Calculated properties

DFT-PBEsol run on ordered Cd₀.₈Zn₀.₂Se₀.₂Te₀.₈ [Cm], Vac_Te (q = 0) (site 4 of 4), 30 atoms/cell finished: mean outward shift of the defect site's first shell of neighbours = -0.449 Å, largest shift of a host atom = 0.862 Å